First-principles data

Within r2SCAN+rVV10, the band of the bend of OH bonded to Si (mixed with the Si-O stretch of OH bonded to Si; motion of the slab's own bonds; one mode per cell) at the reacting site before the step O-H* + Hf(MeCp)2Me(OMe) → O-Hf(MeCp)Me(OMe)* + MeCpH on α-cristobalite SiO2(101) slab bearing 4.9 single silanols (≡Si-OH) per square nanometer of surface (1.6 nm² supercell) (remark: such values missed their lab check in r2SCAN+rVV10) is found to have a wave number (harmonic) of 983 cm^-1.